Computed values

Formula & Symmetry & System & Method & Remark & Result & experiment \\
\hline
orthorhombic Ni$_2$GeSi & Pmm2, orthorhombic & - & PBE & - & cell volume per atom 13.8 Å3/atom & - \\
cubic ferroferric oxide & - & biaxially strained by -1.2% in the (001) plane & PBE & not the ground state & calculated density 5.021 g/cm^3; avg. NN distance r$_{NN}$ 1.965 Å; smallest first-neighbour distance of iron 1.929 Å; longest center-to-vertex distance in the Fe coordination polyhedron 2.111 Å; strain along the (001) plane normal 1.579 % & unstrained Fe3O4 (Fd-3m): density = 5.18 g/cm³ (298 K) \\
MnP-type nickel monosilicide & - & biaxially strained by -3% in the (010) plane & PBEsol & - & E(ε) − E(0) 13.06 meV/atom; mean in-plane stress σ$_∥$ (positive = tensile) -5.652 GPa & - \\
tetragonal Zn$_4$ScLiGe$_4$ & P4mm, tetragonal & - & optB88-vdW & - & average DOS within approximately ±0.2 eV of the Fermi level 0.339 states/eV per atom & - \\
tetragonal calcium acetylide & - & - & PBE & - & calculated density 2.194 g/cm^3; avg. NN distance r$_{NN}$ 1.697 Å; cell length a 3.895 Å; unit-cell edge length c 6.398 Å; average distance from the Ca site to its 10 nearest neighbors 2.774 Å & density = 2.21 g/cm³ (tetragonal), a = 3.89, c = 6.38 Å (I, tetragonal) \\
orthorhombic SiGeO$_4$ & Cmmm, orthorhombic & - & PET-OMat-S+D3(BJ) (machine-learned potential) & - & VRH shear modulus G 148.4 GPa; Young's modulus (Voigt–Reuss–Hill average) 371.5 GPa; Voigt-Reuss-Hill Poisson ratio ν$_{VRH}$ 0.252; polycrystalline longitudinal elastic wave velocity v$_l$ 9.246 km/s; polycrystalline shear wave velocity 5.326 km/s; Debye temperature derived from elastic moduli 855.6 K & - \\
triclinic SnHf$_2$SiO$_8$ & P-1, triclinic & biaxially strained by -1% in the (010) plane & PBEsol & - & longest center-to-vertex distance in the O coordination polyhedron 2.126 Å; strain along the (010) plane normal 0.807 % & - \\
GeSSe & - & two-dimensional (2D) nanosheet & r2SCAN & doubtful: so small a gap may close between the k-points & calculated energy band gap 0.06 eV & - \\